Simulation summary

Task: estimate the DFT-r2SCAN result for BaLaCu2Si2 (P-3m1).
Answer: shear modulus μ 35.5 GPa, E-modulus 90.5 GPa, ν 0.27, ρ 5.45 g/cm^3, bulk modulus B 66.7 GPa and elastic anisotropy index Aᵁ 0.03

Q: What does r²SCAN+SOC give for ScNbIr2Sb2 (Pmn21)?
A: The hole-band spin splitting is 0.00 meV and the conduction band spin-splitting energy is 32 meV.

Q: What does DFT-r2SCAN give for PuOsB4 (Cmmm)?
A: The total DOS at the Fermi energy calculated with SOC is 0.33 per eV per atom.

Task: estimate the DFT-r2SCAN result for DyPtP (P-6m2).
Answer: intensity reflection coefficient at 450 nm 36 %, intensity reflection coefficient at 550 nm 41 %, intensity reflection coefficient at 633 nm 47 % and intensity reflection coefficient at 650 nm 47 %